Simulation summary

orthorhombic ScInTe3 (Cmc21), Mg_Sc, in the growth regime where the defect forms most readily / r²SCAN+rVV10 with HSE06 band edges / formation energy with the Fermi level at midgap 0.05 eV